Computed values

Task: estimate the r2SCAN+rVV10 result for perovskite BaZrO3 with 2 La for Ba and 1 Ba vacancy in 8 formula units (lowest arrangement found, stress-free, space group Pm) (remark: not checked against measurements).
Answer: largest displacement of O from its ideal site 0.46 Å

Q: What does r2SCAN+rVV10 give for a perovskite (BaZrO3)_8 cell with 1 O missing and Al occupying 2 of the Zr positions (lowest-energy supercell configuration found, free of stress, orthorhombic Amm2) (remark: not checked against measurements; its symmetry isn't settled)?
A: The largest displacement of O from its ideal site is 0.15 Å.

Q: What does r2SCAN+rVV10 give for C-doped CaTiO3 perovskite (1 C replacing Ti per 8 f.u.) (SG P1, stress = 0) (remark: not checked against measurements)?
A: The largest displacement of O from its ideal site is 0.75 Å.

Task: estimate the r2SCAN+rVV10 result for perovskite BaTiO3:Sc,F (1 Sc_Ti + 1 F_O per 8 f.u.) (lowest-energy configuration found, relaxed to zero stress, space group Cm) (remark: not checked against measurements).
Answer: largest displacement of O from its ideal site 0.10 Å and largest displacement of F from its ideal site 0.06 Å

Q: What does r2SCAN+rVV10 give for anatase-type TiO2 with Ti-site co-doping by 1 La and 1 P per 16 formula units (stress-free P1 structure, lowest-energy arrangement identified) (remark: not checked against measurements)?
A: The largest displacement of O from its ideal site is 0.75 Å.